DFT results

When a neutral titanium-on-aluminum antisite in AlNTi in I-4m2 (30-atom cell, from the pure elements) is calculated with r2SCAN meta-GGA, the E_form is -1.99 eV.

When a neutral vacancy on the oxygen sublattice (6-fold site) in AlMg6O8 in Fm-3m (60-atom cell, from the pure elements) is calculated with DFT (PBEsol), the E_form is 1.97 eV.

When a neutral P-on-Cu antisite in La3Cu4P4O2 in I4/mmm (26-atom cell, from the pure elements) is calculated with HSE06 hybrid DFT (remark: doubtful: it includes the strain energy of another functional's geometry), the E_form is 1.81 eV.

When a neutral vacancy on the oxygen sublattice (site 1 of 2) in CLiO2 in P21/c (32-atom cell, from the pure elements) is calculated with HSE06 hybrid DFT (remark: doubtful: it includes the strain energy of another functional's geometry), the E_form is 5.34 eV.

We ran PBEsol+D3(BJ) on a neutral vacancy on the tellurium sublattice (site 4 of 4) in CdSe3Te4Zn6 in R3m (42-atom cell, from the pure elements) (remark: doubtful: it includes the strain energy of another functional's geometry) and found that its E_form is 3.59 eV.

When a neutral vacancy on the copper sublattice (11-fold site) in Cu7Ni2 in P-62m (27-atom cell, Ni-rich) is calculated with MACE-MPA-0 (machine-learned potential), the E_form is 0.85 eV.

We ran DFT (PBEsol) on a neutral vacancy on the iron sublattice in CoFeSi in P-62m (27-atom cell, from the pure elements) and found that its E_form is 1.49 eV.

We ran HSE06 hybrid DFT on a neutral vacancy on the nickel sublattice (site 5 of 5) in LaNi10Sc in Pmmm (24-atom cell, from the pure elements) (remark: doubtful: it includes the strain energy of another functional's geometry) and found that its E_form is 1.25 eV.

We ran DFT (PBEsol) on a neutral Sn-on-Ge antisite (site 1 of 2) in La8Ge5Sn in I-4 (28-atom cell, from the pure elements) and found that its E_form is 0.22 eV.

When a neutral vacancy on the tin sublattice (site 5 of 8) in Ge2S9SeSn8 in P1 (40-atom cell, from the pure elements) is calculated with HSE06 hybrid DFT (remark: doubtful: it includes the strain energy of another functional's geometry), the E_form is -0.01 eV.

When a neutral germanium-on-indium antisite in Ge2InSr5 in Fmmm (32-atom cell, from the pure elements) is calculated with r2SCAN meta-GGA, the E_form is -0.41 eV.

When a neutral silicon interstitial in Si9Sn in I-4 (30-atom cell, Sn-rich) is calculated with rVV10 (remark: doubtful: it includes the strain energy of another functional's geometry), the E_form is 4.00 eV.

We ran PET-MAD-S 1.6 (machine-learned potential) on a neutral vacancy on the tungsten sublattice (site 3 of 3) in TaW5 in C2/m (36-atom cell, Ta-rich) and found that its E_form is 3.08 eV.

We ran r2SCAN meta-GGA on a neutral vacancy on the rhodium sublattice in Rh3SiY2 in P63/mmc (36-atom cell, from the pure elements) and found that its E_form is 2.57 eV.

When a neutral titanium-on-aluminum antisite in Al2NbTi in P4/mmm (32-atom cell, from the pure elements) is calculated with HSE06 hybrid DFT (remark: doubtful: it includes the strain energy of another functional's geometry), the E_form is 0.92 eV.

We ran SevenNet-0 (machine-learned potential) on a neutral vacancy on the iridium sublattice (site 3 of 3) in Ir3Sc2Sn2 in R3m (28-atom cell, from the pure elements) and found that its E_form is 0.60 eV.

We ran DFT-LDA on a neutral vacancy on the platinum sublattice (next to 6 Se) in Hf2Pt2S3Se5 in P3m1 (48-atom cell, from the pure elements) (remark: doubtful: it includes the strain energy of another functional's geometry) and found that its E_form is 3.20 eV.

When a neutral vacancy on the strontium sublattice in B3N6NaSr4 in Im-3m (28-atom cell, from the pure elements) is calculated with r2SCAN meta-GGA, the E_form is 6.89 eV.

When a neutral copper-on-niobium antisite (14-fold site) in CuNb3Ru4 in I4/mmm (32-atom cell, from the pure elements) is calculated with PET-OMAD-S (machine-learned potential), the E_form is 0.88 eV.

We ran vdW-DF on a neutral nitrogen interstitial in N7NbTa6 in Amm2 (28-atom cell, from the pure elements) (remark: doubtful: it includes the strain energy of another functional's geometry) and found that its E_form is 5.78 eV.

We ran PET-OMat-S (machine-learned potential) on a neutral vacancy on the niobium sublattice in Au2NbZn3 in P4/mmm (24-atom cell, from the pure elements) and found that its E_form is 1.66 eV.

When a neutral zinc-on-tungsten antisite in WZn6 in Fm-3m (28-atom cell, Zn-rich) is calculated with SCAN+rVV10 (remark: doubtful: it includes the strain energy of another functional's geometry), the E_form is 1.55 eV.

When a neutral vacancy on the tellurium sublattice (site 4 of 5) in Ge2S3Sb4Te5 in Cm (42-atom cell, from the pure elements) is calculated with rVV10, the E_form is 1.28 eV.

When a neutral vacancy on the magnesium sublattice (site 1 of 2) in CdMg3O6Zn2 in C222 (48-atom cell, from the pure elements) is calculated with BLYP+D3 (remark: doubtful: it includes the strain energy of another functional's geometry), the E_form is 9.17 eV.

When a neutral aluminum-on-cobalt antisite (next to 8 Co and 4 Nb) in AlCo5NbTi in P4/mmm (32-atom cell, from the pure elements) is calculated with DFT (PBEsol), the E_form is -0.76 eV.

We ran HSE06 hybrid DFT on a neutral titanium-on-molybdenum antisite in MoSi3Ti4 in Cmmm (32-atom cell, from the pure elements) (remark: doubtful: it includes the strain energy of another functional's geometry) and found that its E_form is 0.00 eV.

When a neutral O interstitial in SrCaGa4O8 in Imm2 (28-atom cell, from the pure elements) is calculated with DFT (PBEsol), the E_form is 1.04 eV.

When a neutral vacancy on the tantalum sublattice in NiTa3 in Pm-3n (32-atom cell, Ni-rich) is calculated with SevenNet-l3i5 (machine-learned potential), the E_form is 1.93 eV.

When a neutral vacancy on the scandium sublattice (next to 6 Ga, 2 In and 6 Sc) in Ga5InSc6 in Immm (24-atom cell, from the pure elements) is calculated with HSE06 hybrid DFT (remark: doubtful: it includes the strain energy of another functional's geometry), the E_form is 0.81 eV.

We ran revTPSS on a neutral tellurium-on-selenium antisite in Mo2S2SeTe in R3m (24-atom cell, from the pure elements) (remark: doubtful: it includes the strain energy of another functional's geometry) and found that its E_form is 0.62 eV.

We ran DFT (PBEsol) on a neutral vacancy on the indium sublattice (next to 3 Ca and 6 Mg) in CaInMg in P31m (27-atom cell, from the pure elements) and found that its E_form is 1.33 eV.

We ran DFT (PBEsol) on a neutral vacancy on the selenium sublattice (site 4 of 7) in Cs3PSe7Sn in P-1 (24-atom cell, from the pure elements) and found that its E_form is 0.60 eV.